Computed values

* fluorine-terminated TiN(111) with fluorine on every site that the next nitrogen layer would occupy, MoCl5 adsorbed, at a gas pressure of 10 Pa, in a 0.93 nm² simulation cell: transition-state theory on rev-vdW-DF2//r2SCAN+rVV10 (remark: not checked against measurements) log10 θ_mol,eq (fractional, non-reactive) at 250 °C -8.5
* bare CoSi2(111), ending in a Si-Co-Si trilayer, reaction C4H9S* → C4H8 + SH* at a full inhibitor layer of butanethiol (bound by BuSH → C4H9S* + H*; 3.6 per nm²), 1.10 nm² cell: RPBE//r2SCAN+rVV10 (remark: r2SCAN+rVV10 missed its lab check on layers' densities and losses) energy of reaction to the adsorbed products 0.93 eV, overall reaction energy to the desorbed, non-interacting products 0.26 eV, desorption energy E_des of the gas-phase product -0.67 eV
* amorphous HfO2 with 6.7 OH per nm², reaction [C2H2N3]* + HfCl4 → Cl* + [C2H2N3]HfCl3* at a full inhibitor layer of 1,2,4-triazole (bound by triazole + OH* → C2H2N3* + H2O; 4.2 per nm²), 1.19 nm² cell, gas at 10 Pa: transition-state theory on rev-vdW-DF2//r2SCAN+rVV10 (remark: not checked against measurements; from a constrained structure, not a true saddle; one patch of a glass that a learned potential made; the product can fall back, so it assumes a further step that takes 1 s; with estimated vibrations) log10 of net reaction events per site per second at 150 °C, disregarding competing reactions -0.5, log10 of net reaction events per site per second at 250 °C, disregarding competing reactions -2.4, log10 of net reaction events per site per second at 350 °C, disregarding competing reactions -4.1
* Mo(110) with a (2×1) overlayer of 0.5 ML O in threefold hollow sites, reaction [C4H9S]* + Ru(EtCp)2 → EtCp* + [C4H9S]Ru(EtCp) (Ru(EtCp)2 = bis(ethylcyclopentadienyl)ruthenium) at a full inhibitor layer of butanethiol (bound by BuSH → C4H9S* + ½ H2; 5.0 per nm²), at a gas pressure of 10 Pa, in a 1.82 nm² simulation cell: transition-state theory on rev-vdW-DF2//r2SCAN+rVV10 (remark: not checked against measurements; a product has no bond to the surface, and might desorb; no saddle was found; the products lie above the transition state; with estimated vibrations) log10 of net reaction events per site per second at 150 °C, disregarding competing reactions -36.4, log10 of net reaction events per site per second at 250 °C, disregarding competing reactions -28.6, log10 of net reaction events per site per second at 350 °C, disregarding competing reactions -23.3
* clean W(110), reaction [C6H5O3P]H* + HfCl4 → [C6H5O3P]HfCl3* + HCl at a full inhibitor layer of phenylphosphonic acid (bound by PhPO3H2 → PC6H6O3* + ½ H2; 2.0 per nm²), at a gas pressure of 10 Pa, in a 1.48 nm² simulation cell: transition-state theory on r2SCAN+rVV10 (remark: not checked against measurements; with estimated vibrations) log10 of net reaction events per site per second at 150 °C, disregarding competing reactions 3.7, log10 of net reaction events per site per second at 250 °C, disregarding competing reactions 4.1, log10 of net reaction events per site per second at 350 °C, disregarding competing reactions 4.0
* hydroxylated rutile-type SnO₂(110) with 4.7 μ1-OH and 4.7 μ2-OH per nm², reaction O-H* + Ru(EtCp)2 → O-Ru(EtCp)* + EtCpH (Ru(EtCp)2 = bis(ethylcyclopentadienyl)ruthenium), lateral cell area: 1.29 nm²: HSE06-D3(BJ)//r2SCAN+rVV10 (remark: r2SCAN+rVV10 missed its lab check on barriers; an electron probably moves on adsorption; sensitive to the slab's thickness) activation energy from the adsorbed state 2.49 eV
* wz-CoO(0001) with 5.7 bridging OH nm⁻², as a model of the native oxide on cobalt, inhibitor layer of ethanol (bound by EtOH + OH* → C2H5O* + H2O), lateral cell area: 1.40 nm²: optB88-vdW//r2SCAN+rVV10 (remark: r2SCAN+rVV10 missed its lab check on layers' densities and losses; this method nearly closes the oxide's gap) number of molecules per unit area at saturation (until sites run out or further molecules gain over 0.9 eV less than the first) 5.7 molecules per nm²
* dried amorphous SiO₂ surface exposing strained Si sites (free OH density 1.4 nm⁻²), reaction [C2H6N]* + Ru(tmm)(CO)3 → [C2H6N]Ru(tmm)(CO)2* + CO (Ru(tmm)(CO)3 = tricarbonyl(trimethylenemethane)ruthenium) at a full inhibitor layer of (dimethylamino)trimethylsilane (bound by SiMe3(NMe2) → SiC3H9* + C2H6N*; 0.7 per nm²), lateral cell area: 1.45 nm²: r2SCAN+rVV10 (remark: not checked against measurements; one patch of a glass that a learned potential made; the slab has a lower form) ΔEr for forming the adsorbed products from the non-interacting reactants 1.14 eV, net reaction energy with reactants and products at infinite separation 1.32 eV